Calculated properties

1. β-Ga2O3 (space group C2/m), N on O's site next to S on O's site, charge 0, spin 1/2, on the O site with 3 Ga at a mean 1.91 Å and the O site with 3 Ga at a mean 1.87 Å, about C1 symmetry, nucleus: Ga with 2 O at 1.82 to 1.84 Å, 1 N at 1.86 Å and 1 S at 2.19 Å, 1.86 Å from the atom with the most spin: r²SCAN on HSE06 geometries (remark: this charge is never the stable one) ⁶⁹Ga quadrupole coupling constant -21.4 MHz, spin-up minus spin-down electron count in the atom's Voronoi cell -0.005 electrons
2. wurtzite gallium mononitride (space group #186), calcium substituting for gallium adjacent to magnesium substituting for gallium, charge 0, spin 1, about C1 symmetry, nucleus: Ga with 4 N at 1.93 to 1.94 Å, 1.93 Å from the atom with the most spin: DD-PBE0 on HSE06 geometries ⁶⁹Ga quadrupole coupling constant 12.4 MHz, spin-up minus spin-down electron count in the atom's Voronoi cell -0.006 electrons